Simulation summary

formula & symmetry & method & shear modulus (Hill average) [GPa] & Young's modulus (Hill average) [GPa] & Poisson's ratio (Hill average) & longitudinal speed of sound in a polycrystal [km/s] & transverse speed of sound in a polycrystal [km/s] & elastic Debye temperature [K] \\
\hline
W2IrNi & Pmm2 & MACE-MPA-0 (machine-learned potential) & 117.8 & 313.6 & 0.331 & 5.090 & 2.558 & 352.2 \\